First-principles data

Sc-Ta co-doped Pbcn Hf0.5Zr0.5O2 (3.12 cat.% Sc, 3.12 cat.% Ta), stress-free, one quasi-random Hf15Zr15ScTaO64 cell by r²SCAN+rVV10 => effective coordination number around Ta 5.8, average bond length l_av of Ta 1.986 Å, effective coordination number around O 2.9, average bond length l_av of O 2.084 Å
rutile TiO2 with 1 Ga for Ti and 1 Ta for Ti in 16 formula units, lowest arrangement found, stress-free, space group Fmmm by r²SCAN+rVV10 (remark: not checked against measurements) => effective number of nearest neighbors around Ta 6, max. Ta displacement from ideal site 0.00 Å, mean distance between gallium and its coordinating neighbours 1.970 Å, shortest bond distance involving gallium 1.970 Å, effective number of nearest neighbors around Ga 6, max. Ga displacement from ideal site 0.00 Å
tetragonal (P42/nmc) HfO2 with Ta on 12.5% of the cation sites and N on 6.25% of the anion sites, stress-free, one quasi-random Hf28Ta4O60N4 cell by r²SCAN+rVV10 (remark: the tetragonal cell is distorted, and is tetragonal only on average) => effective coordination number around Ta 5.7, average bond length l_av of Ta 2.015 Å, effective coordination number around Hf 6.5, average bond length l_av of Hf 2.131 Å, effective coordination number around O 3.2, average bond length l_av of O 2.118 Å
Pca2_1 ZrO2:Ta with 12.5% Ta and 3.12% charge-compensating vacancies, both on the cation sublattice, stress-free, one quasi-random Zr27Ta4O64 cell by r²SCAN+rVV10 => effective coordination number around Ta 6.6, average bond length l_av of Ta 2.039 Å, effective coordination number around Zr 6.7, average bond length l_av of Zr 2.141 Å, effective coordination number around O 3.3, average bond length l_av of O 2.123 Å
antipolar orthorhombic (Pbca) Hf0.5Zr0.5O2 with Lu on 6.25% of the cation sites and Ta on 6.25% of the cation sites, stress-free, one quasi-random Hf14Zr14Lu2Ta2O64 cell by r²SCAN+rVV10 => effective coordination number around Ta 6.8, average bond length l_av of Ta 2.052 Å, effective coordination number around O 3.4, average bond length l_av of O 2.135 Å
tetragonal (P42/nmc) Hf0.5Zr0.5O2 with In on 6.25% of the cation sites and Ta on 6.25% of the cation sites, stress-free, one quasi-random Hf14Zr14In2Ta2O64 cell by r²SCAN+rVV10 => effective coordination number around Ta 5.8, average bond length l_av of Ta 2.011 Å, effective coordination number around O 3.2, average bond length l_av of O 2.130 Å
antipolar orthorhombic (Pbca) Hf0.5Zr0.5O2 with Sc on 6.25% of the cation sites and Ta on 6.25% of the cation sites, stress-free, one quasi-random Hf14Zr14Sc2Ta2O64 cell by r²SCAN+rVV10 => effective coordination number around Ta 6.8, average bond length l_av of Ta 2.051 Å, effective coordination number around O 3.4, average bond length l_av of O 2.131 Å
antipolar o-Hf0.5Zr0.5O2 (Pbca) with 3.12% of cation sites occupied by Y and 3.12% by Ta, stress-free, one quasi-random Hf15Zr15YTaO64 cell by r²SCAN+rVV10 => effective coordination number around Ta 6.7, average bond length l_av of Ta 2.051 Å, effective coordination number around O 3.4, average bond length l_av of O 2.138 Å
(Sc, Ta) co-doped rutile TiO2 with 1 Sc and 1 Ta on Ti sites in 16 formula units, lowest arrangement found, stress-free, space group Fmm2 by r²SCAN+rVV10 (remark: not checked against measurements; its symmetry isn't settled) => effective number of nearest neighbors around Ta 6, max. Ta displacement from ideal site 0.03 Å, mean distance between scandium and its coordinating neighbours 2.064 Å, shortest bond distance involving scandium 2.052 Å, effective number of nearest neighbors around Sc 6, max. Sc displacement from ideal site 0.02 Å
Hf0.5Zr0.5O2, tetragonal, S.G. P42/nmc, cation sites 12.5% Gd and 12.5% Ta, stress-free, one quasi-random Hf12Zr12Gd4Ta4O64 cell by r²SCAN+rVV10 => effective coordination number around Ta 4.9, average bond length l_av of Ta 1.951 Å, effective coordination number around O 3.1, average bond length l_av of O 2.134 Å
P21/c monoclinic phase of Hf0.5Zr0.5O2 with La dopants on 6.25% of cation sites and Ta co-dopants on 6.25%, clamped to the polar phase's (001) plane at -2% biaxial strain, in its own lowest orientation, one quasi-random Hf14Zr14La2Ta2O64 cell by r²SCAN+rVV10 => effective coordination number around Ta 6.3, average bond length l_av of Ta 2.022 Å, effective coordination number around O 3.3, average bond length l_av of O 2.116 Å
Hf0.5Zr0.5O2, tetragonal, S.G. P42/nmc, cation sites 6.25% Al and 6.25% Ta, clamped to the polar phase's (001) plane at -2% biaxial strain, in its own lowest orientation, one quasi-random Hf14Zr14Al2Ta2O64 cell by r²SCAN+rVV10 (remark: the tetragonal cell is distorted, and is tetragonal only on average) => effective coordination number around Ta 5.9, average bond length l_av of Ta 2.003 Å, effective coordination number around O 3.0, average bond length l_av of O 2.084 Å